DFT results

* β-Ga₂O₃, Li incorporated on the Ga sublattice neighboring Fe incorporated on the Ga sublattice, charge +1, spin 3, on the Ga site with 4 O at a mean 1.84 Å and the Ga site with 6 O at a mean 2.00 Å, about C1 symmetry: DD-PBE0 on HSE06 geometries summed spin population Σρ(Fe) 3.58 electrons, summed spin population Σρ(Ga) -0.01 electrons, summed spin population Σρ(Li) 0.00 electrons, summed spin population Σρ(O) 2.43 electrons
* GaN, In incorporated on the Ga sublattice neighboring Fe incorporated on the Ga sublattice, 0 charge state, S = 5/2, symmetry close to Cs: r2SCAN on HSE06 geometries summed spin population Σρ(Fe) 3.99 electrons, summed spin population Σρ(Ga) 0.12 electrons, summed spin population Σρ(In) 0.01 electrons, summed spin population Σρ(N) 0.88 electrons